{"formula": "SnCr2Te5", "sg": "P21/m, #11", "xc": "r2SCAN+rVV10", "highest magnetic moment on any atom [Bohr magnetons]": 3.10, "magnetisation μ_0M [T]": 0.00, "absolute spin polarisation at the Fermi level [%]": 0.00, "energy of the lowest non-ferromagnetic order relative to the ferromagnetic state [meV per magnetic atom]": -17}
{"formula": "Fe4MoTi", "sg": "F-43m, #216", "xc": "DFT-r2SCAN", "highest magnetic moment on any atom [Bohr magnetons]": 2.55, "magnetisation μ_0M [T]": 1.40, "absolute spin polarisation at the Fermi level [%]": 44, "energy of the lowest non-ferromagnetic order relative to the ferromagnetic state [meV per magnetic atom]": 24}
{"formula": "TcV2Ti7Na2O22", "sg": "R-3, #148", "xc": "r2SCAN+U", "remark": "the magnetic order is undecided", "highest magnetic moment on any atom [Bohr magnetons]": 1.37, "magnetisation μ_0M [T]": 0.00}
{"formula": "CrFeAl", "sg": "P4/nmm", "xc": "DFT-r2SCAN", "highest magnetic moment on any atom [Bohr magnetons]": 2.58, "magnetisation μ_0M [T]": 0.00, "absolute spin polarisation at the Fermi level [%]": 0.00, "energy of the lowest non-ferromagnetic order relative to the ferromagnetic state [meV per magnetic atom]": -139}
{"formula": "ScMnN2", "sg": "I41/amd, #141", "xc": "DFT-r2SCAN", "highest magnetic moment on any atom [Bohr magnetons]": 3.18, "magnetisation μ_0M [T]": 0.00, "energy of the lowest non-ferromagnetic order relative to the ferromagnetic state [meV per magnetic atom]": -122}
{"formula": "TlVO3", "sg": "Pm-3m", "xc": "DFT-r2SCAN", "highest magnetic moment on any atom [Bohr magnetons]": 0.47, "magnetisation μ_0M [T]": 0.09, "absolute spin polarisation at the Fermi level [%]": 11, "energy of the lowest non-ferromagnetic order relative to the ferromagnetic state [meV per magnetic atom]": 5}
{"formula": "RuCrO5", "sg": "P4/n, #85", "xc": "HSE06+D3", "highest magnetic moment on any atom [Bohr magnetons]": 0.81, "magnetisation μ_0M [T]": 0.00}
{"formula": "WTlO3", "sg": "I41/a, #88", "xc": "r2SCAN+U", "highest magnetic moment on any atom [Bohr magnetons]": 0.43, "magnetisation μ_0M [T]": 0.14, "absolute spin polarisation at the Fermi level [%]": 71, "energy of the lowest non-ferromagnetic order relative to the ferromagnetic state [meV per magnetic atom]": 23}
{"formula": "SnTi3N", "sg": "Pm-3m, #221", "xc": "DFT-r2SCAN", "highest magnetic moment on any atom [Bohr magnetons]": 0.58, "magnetisation μ_0M [T]": 0.45, "absolute spin polarisation at the Fermi level [%]": 30, "energy of the lowest non-ferromagnetic order relative to the ferromagnetic state [meV per magnetic atom]": 14}
{"formula": "NiSc2O4", "sg": "P21/c", "xc": "r2SCAN+U", "highest magnetic moment on any atom [Bohr magnetons]": 1.65, "magnetisation μ_0M [T]": 0.00, "energy of the lowest non-ferromagnetic order relative to the ferromagnetic state [meV per magnetic atom]": -37}
{"formula": "FeP3N6", "sg": "P43212, #96", "xc": "r2SCAN+rVV10", "highest magnetic moment on any atom [Bohr magnetons]": 3.58, "magnetisation μ_0M [T]": 0.00, "energy of the lowest non-ferromagnetic order relative to the ferromagnetic state [meV per magnetic atom]": -47}
{"formula": "In2W3Ti5", "sg": "Pmmm, #47", "xc": "DFT-r2SCAN", "highest magnetic moment on any atom [Bohr magnetons]": 1.12, "magnetisation μ_0M [T]": 0.00, "absolute spin polarisation at the Fermi level [%]": 0.00, "energy of the lowest non-ferromagnetic order relative to the ferromagnetic state [meV per magnetic atom]": -91}